Computed values

A surface O atom (bonded to Ti, and to Ti of the adsorbate; accepting an H bond from O; 0.3 Å below the adsorbate-free surface's top heavy atom) beside the adsorbed product of the step O-H* + O-Ti(NMe2)3* → (O)2Ti(NMe2)2* + HNMe2 (earlier: Ti(NMe2)4 binds at O-H and loses NMe2 as HNMe2) on hydroxylated anatase TiO2(001) surface (4.7 terminal OH/nm²) (coverage 0.78 per nm²) was studied in r2SCAN ΔSCF on r2SCAN+rVV10 geometries (remark: its lab check passed, but had no case like this; the real surface's full reconstruction is left out; the product may have lower forms), where its O 1s binding energy (referenced to the vacuum level of the adsorbate-free surface, calibrated to one measured line) equals 535.86 eV, its O 1s BE shift from the substrate signal equals 0.21 eV, its initial-state O 1s chemical shift referenced to the substrate signal equals -0.03 eV and its final-state contribution to the O 1s core-level shift relative to the substrate peak equals 0.24 eV.